Computed values

Within r2SCAN+U+rVV10, rhombohedral NiCdRb2Cl6 [R-3m, No. 166] is found to have a Rb 4p orbital occupancy per atom of 6.0, an occupied Rb 4p band centre relative to the VBM of -8.91 eV, a Cd 4d orbital occupancy per atom of 10, an occupied Cd 4d band centre relative to the VBM of -6.94 eV, a Ni 3d orbital occupancy per atom of 8.3 and an occupied Ni 3d band centre relative to the VBM of -3.11 eV.

tetragonal Ga6AuY [P4/mmm, No. 123] was studied in r2SCAN, where its mean Bader charge on yttrium atoms equals 1.69 e, its mean Bader charge on gold atoms equals -1.11 e and its mean Bader charge on gallium atoms equals -0.10 e.

Sr2PdGa3Sn4 [P-4m2] was studied in r2SCAN, where its plasma frequency equals 4.38 eV, its rms Fermi velocity ⟨v_F²⟩^(1/2) equals 6.92 ×10⁵ m/s, its interconnect figure of merit ρλ equals 21.0 ×10⁻¹⁶ Ω m², its min. plasma freq. equals 1.55 eV, its maximum plasma frequency equals 5.25 eV and its best-axis ρλ equals 15.2 ×10⁻¹⁶ Ω m².

Within r2SCAN, trigonal AgKSeF6 [P312, No. 149] is found to have a K 3p orbital occupancy per atom of 6.0, an occupied K 3p band centre relative to the VBM of -11.38 eV, an Ag 4d orbital occupancy per atom of 9.9, an occupied Ag 4d band centre relative to the VBM of -0.54 eV, a Se 4p orbital occupancy per atom of 1.7 and an occupied Se 4p band centre relative to the VBM of -6.67 eV.